First-principles data

TASK on r²SCAN geometries run on InGaZnO4 (R3m) with Ta on 11.1% of the Zn sites (1.4×10²¹ cm⁻³), crystal with Ga and Zn in separate layers, periodic array of neutral dopants, at the undoped r2SCAN lattice, site symmetry m, no spin-orbit coupling (remark: not checked against measurements; another form is close in energy, and other methods may prefer it) finished: first moment of the minority-spin Ta d-derived conduction-band level, measured from the VBM = 5.88 eV, E_min − E_VBM of the minority-spin Ta d level in the conduction band = 5.57 eV, maximum energy of the minority-spin Ta d level within the conduction band above the VBM = 6.22 eV, minority-spin Ta d-level occupancy in the CB = 0.0 %, share on Ta of the minority-spin Ta d level in the conduction band = 48 %